Task: estimate the PBEsol result for tetragonal BaZn$_2$GeGa [I4mm] (remark: without LO-TO splitting).
Answer: ω$_{max}$(Γ) 187 cm-1

Q: What does rVV10+SOC give for fluorite-type platinum dialuminide [Fm-3m] (remark: without LO-TO splitting)?
A: The ω$_{max}$(Γ) is 275 cm-1.

Task: estimate the AM05 result for orthorhombic TaNbGe$_2$Si$_2$ [Amm2].
Answer: average DOS within approximately ±0.2 eV of the Fermi level 0.296 states/eV per atom

Q: What does PET-OMAD-S (machine-learned potential) give for WSi [P4/nmm] (+2% uniaxial strain along [100], other dimensions held)?
A: The energy difference ΔE with respect to the unstrained lattice is 5.486 meV/atom and the stress along the uniaxial loading direction (positive for tension) is 6.260 GPa.

Q: What does vdW-DF-cx give for tetragonal Nb$_2$PdNiZn$_2$In$_2$ [P-4m2]?
A: The calculated band gap is 0.00 eV.

Task: estimate the PBEsol result for triclinic zinc orthovanadate (Zn$_3$V$_2$O$_8$) [P-1].
Answer: incompressibility 72 GPa
Experimentally, Zn3V2O8 (Cmce) has a bulk modulus of 120 GPa (298 K, X-ray diffraction).

Q: What does HSE06 give for Sr4CaS5 [I4/mmm]?
A: The cell volume per atom is 26.7 Å³ per atom.

Task: estimate the SCAN+rVV10 result for SrCd2H6 [P-31m].
Answer: hole conductivity effective mass (directional harmonic mean) 0.470 m0

Task: estimate the HSE06 result for orthorhombic Rb$_3$NaCuI$_5$ [Imm2] (remark: doubtful: the cell and its end members may not have kept one structure).
Answer: mixing energy relative to Rb$_3$Na$_2$I$_5$ and Rb$_3$Cu$_2$I$_5$ in the Immm structure 19.51 meV/atom

Task: estimate the rVV10 result for monoclinic Pd$_2$Se$_2$IBr$_3$ [Pm] (on the lattice of Pd2Te2IBr3) (remark: without LO-TO splitting).
Answer: ω$_{max}$(Γ) 214 cm-1

Task: estimate the PBEsol result for HfO2 [P42/nmc] (+3.6% shear strain between [001] and [110]).
Answer: energy difference ΔE with respect to the unstrained lattice 1.474 meV/atom and shear stress σ$_s$ 1.199 GPa

Q: What does LDA give for cubic NbAl [Fd-3m]?
A: The cell volume per atom is 16.0 Å³ per atom.

Task: estimate the optB88-vdW+U result for trigonal Cd$_3$ZnS$_2$Te$_2$ [P3m1] (at 1.5 GPa) (remark: doubtful: the gap is so narrow that the bands may be crossed or inverted).
Answer: calculated band gap 0.03 eV

Q: What does HSE12 give for orthorhombic GeGa$_2$O$_4$ [Ama2] (+1% biaxial strain in the (010) plane)?
A: The calculated band gap is 4.97 eV.

Task: estimate the LDA result for trigonal TiMnTe$_4$ [P-3m1] (at 0.5 GPa).
Answer: calculated band gap 0.00 eV

Task: estimate the HISS result for MgYCu2 [Fm-3m].
Answer: min. optical phonon freq. at Γ (imag. as negative) 73.80 cm-1